DFT results

[HSEsol] tantalum chloride (TaCl₃) in No. 12: spin moment at the Ta site = 0.00 μ_B